First-principles data

## reaction between adsorbed cyclo[C(C(CH2)(CH3))CHCHC(CH3)(O)CHCH] and adsorbed O that yields adsorbed cyclo[C(C(CH)(CH3))CHCHC(CH3)(O)CHCH] and OH on Ru(10-11)
r2SCAN+rVV10//rev-vdW-DF2 results
remark: the same calculation in rev-vdW-DF2 missed its lab check
activation energy Ea (reference: reactants adsorbed separately): 1.63 eV

## Si2H6* + F* → SiH3SiH2* + HF* on Mo(110) predosed to 10.7 F per nm², supercell area of 1.12 nm²
rev-vdW-DF2 results
remark: this method missed its lab check on clean surfaces' barriers; the layer rearranges into a higher form than its reference, and a lower one may exist; an adsorbed state may be short-lived; it may split as it lands; the layer has a lower arrangement that the search missed; a lower minimum lies just before the saddle
activation energy Ea (reference: reactants adsorbed separately): 0.92 eV

## N2H4* + Cl* → NH2NH* + HCl* on Rh(111) predosed to 4.0 Cl per nm², supercell area of 1.01 nm²
RPBE//rev-vdW-DF2 results
activation energy Ea (reference: reactants adsorbed separately): 1.17 eV
TS energy shift, covered minus clean surface, gas-referenced: 0.35 eV